compound & symmetry & case & functional & result \\
\hline
YIrAl₄Si₂ & No. 123 & Ge-on-Al substitution (Ge_Al), 1 in 16 & DFT (LDA) & mean density of states in a window of roughly ±0.4 eV centred on EF 0.312 states/eV per atom \\
Na₂PtS₂ & No. 71 & (010) surface plane, 9.9 Å film & mTASK & conduction band minimum below the vacuum level 4.18 eV \\
ordered Hf₁.₅Zr₀.₅CN & No. 12 & (010) surface plane, 8.1 Å film & DFT (LDA) & mean density of states in a window of roughly ±0.2 eV centred on EF 0.325 states/eV per atom \\
Mg₂IrAl₃ & No. 194 & neutral Al-on-Mg antisite (Al_Mg), 36-atom cell & DFT (PBEsol) & mean density of states in a window of roughly ±0.4 eV centred on EF 0.390 states/eV per atom \\